WPd5Ag2 (I4/mmm, tetragonal) | DFT (r2SCAN) | formation energy per atom -0.04 eV per atom
CoFeS2 (Aem2) | r2SCAN+rVV10 | mean Bader charge on cobalt atoms 0.65 e | mean Bader charge on iron atoms 0.99 e | mean Bader charge on sulfur atoms -0.82 e
Sr(SH)Cl (C2/m) | r2SCAN+rVV10 | electron effective mass m* (in-plane) 0.82 m_e | me* (DOS) 2.1 m_e | effective conduction band density of states (300 K) 7.5e+19 per cm³ | spacing of the two lowest CBs 0.72 eV | hole effective mass mp* 4.8 m_e | in-plane hole effective mass 3.8 m_e
Ni5ZrO4(BO3)2 (Pmc2_1, orthorhombic) | r2SCAN+U | CBM effective mass 2.10 m_e